According to LC-ωPBE-D3(BJ)/SMD//B3LYP-D4, the SiF₃-NHSiH₃ + H₃PO₄ reaction in water (Si–N bond breaking, silicon nitride cluster model) (with 2 extra explicit water molecules and 1 M etchant, via an associative route) (remark: this method missed its lab check; no saddle was found, so a constrained structure stands in for it) has a Gibbs energy of the third transition state relative to the separated reactants (Si-N breaks, 25 °C) of 15.4 kJ/mol.

At the rev-vdW-DF2 level, an ordered monolayer of the silanetriol C8H20O3Si (O-H* + R-Si(OH)3 → O-Si(OH)2R* + H2O, R = octyl) on α-quartz SiO2(10-10) with 7.6 vicinal silanols per nm² (coverage 3.82 molecules nm⁻², 1 per surface cell) (remark: not checked against measurements; the silanes aren't cross-linked) shows a reaction energy per molecule (from the uncoated surface and the gas, negative if favourable) of -1.20 eV and a reaction energy per area (from the uncoated surface and the gas, negative if favourable) of -4.6 eV/nm².